Compound & System & Theory & Closest Si-Ni contact of the antisite atom [Å] & Shortest Si-Si bond length at the antisite atom [Å] & Bader charge on the Si antisite atom [e] & Volume of the Voronoi cell centered on the antisite Si atom [Å3] \\
\hline
Si replacing Ni at the (101) twin boundary in NiSi with the MnP structure & most stable site, one antisite atom per 1.01 nm² & r²SCAN & 2.28 & 2.52 & 0.20 & 13.6 \\